Ti-Cu-Al compound TiCuAl4 (space group #139) by TASK -> density of electronic states g(E) within roughly 0.4 eV on either side of the Fermi level 0.686 states/eV per atom
WRu2Zn (space group Fm-3m), neutral Zn vacancy, 32-atom cell, from the pure elements by vdW-DF3-opt1 (remark: doubtful: it includes the strain energy of another functional's geometry) -> energy of formation 2.1 eV
Ca2Pd4CuAs3 (calcium palladium copper arsenide) (space group #115), neutral palladium vacancy defect (VPd) (site 1 of 3), 30-atom supercell, referenced to the pure elements by r2SCAN+SOC (remark: doubtful: it includes the strain energy of another functional's geometry) -> energy of formation 1.0 eV
BaRh3B2 (barium rhodium boride) (space group #191) by r2SCAN -> a 5.743 angstrom, unit-cell parameter c 2.958 angstrom
CrCoGe (chromium cobalt germanide) (space group #194), gallium-for-germanium substitution (GaGe), sublattice concentration 1/12 by PBEsol -> density of electronic states g(E) within roughly 0.4 eV on either side of the Fermi level 1.080 states/eV per atom, spin polarization around the Fermi energy 28.89 %, total spin moment ms of the cell 26.49 Bohr magnetons, maximum spin magnetic moment on a single atom 1.645 Bohr magnetons
Au8In2Ge (space group Immm) by PET-MAD-S 1.6 (machine-learned potential) -> bulk modulus B 99 GPa
BCoNSc(100) (space group #129), 4.9 Å slab by HSE06 -> density of electronic states g(E) within roughly 0.2 eV on either side of the Fermi level 0.317 states/eV per atom
SrRu2O6 (strontium ruthenium oxide) (space group #193), (10-11) surface, 4.1 Å slab by HISS -> CBM depth below vacuum 5.9 eV
Rh-Co compound RhCo4 (space group #166), (10-11) surface, 4.4 Å slab by r2SCAN -> density of electronic states g(E) within roughly 0.2 eV on either side of the Fermi level 0.860 states/eV per atom, spin polarization around the Fermi energy -62.60 %, maximum spin magnetic moment on a single atom 2.148 Bohr magnetons
Mg-Y-Cu compound MgYCu (space group #12) by r2SCAN -> a 10.37 angstrom, b-axis length 3.943 angstrom, unit-cell parameter c 7.561 angstrom
Sc-Ni-Zn compound Sc3NiZn2 (space group #12), iron-for-nickel substitution (FeNi), sublattice concentration 1/4 by HSE06 -> substitution energy E_sub 1.7 eV
La-Pt-Ni-In compound La3Pt2NiIn3 (space group #189), (10-10) surface, 13.1 Å slab by PBEsol -> surface energy γ 1.2 J/m2